Calculated properties

Compound, Case, Method, Remark, Minimum interatomic distance between H of the adsorbed molecule and O of the substrate surface [Å], Elevation of the precursor's Hf above the highest non-hydrogen atom of the undisturbed layer [Å], net QTAIM (Bader) charge of the adsorbed species [e]
amorphous SiO2 with 4.1 OH/nm², "(cyclopentadienyl)tris(dimethylamido)hafnium adsorbed on a full inhibitor layer of benzotriazole (bound by benzotriazole + OH* → C6H4N3* + H2O; 2.1 per nm²), less one molecule per cell,, 1.45 nm² cell", r2SCAN+rVV10, one patch of a glass that a learned potential made; the reference layer relaxed to a lower form; the slab has a lower form, 2.25, 0.8, 0.04